When neutral gallium on the phosphorus site (next to 4 Ga) in InGa2Al3P6 [P3m1, No. 156] (48-atom supercell, referenced to the pure elements) is calculated with DFT (PBEsol) (remark: doubtful), the defect formation energy is 2.15 eV.

When the NbW (0 1 0) surface [Amm2, No. 38] (d_slab = 9.6 Å) is calculated with hybrid DFT (HSE06), the theoretical band gap is 0.00 eV.